Computed values

Crystal & Space group & Case & Method & Result \\
\hline
trigonal HfTiSe$_{2}$Te$_{2}$ & P3m1 & - & DFT (LDA) & electronic density of states near the Fermi level (within about 0.4 eV) 0.351 states/eV per atom \\
rhombohedral Nb$_{6}$Fe$_{7}$ & R-3m & - & optB86b-vdW & electronic density of states near the Fermi level (within about 0.4 eV) 1.226 states/eV per atom; spin polarization around the Fermi energy -7.03 %; maximum atom-resolved spin moment 1.171 Bohr magnetons \\
tetragonal Ba$_{2}$CuHgS$_{4}$ & P4/mmm & Ga dopant on a Hg site, 1 of 4 replaced & r2SCAN+SOC & electronic density of states near the Fermi level (within about 0.4 eV) 0.096 states/eV per atom \\
VTi3Si4 & Pmmm & neutral V-on-Si antisite (site 1 of 2), 32-atom cell & DFT-PBEsol & electronic density of states near the Fermi level (within about 0.4 eV) 0.694 states/eV per atom \\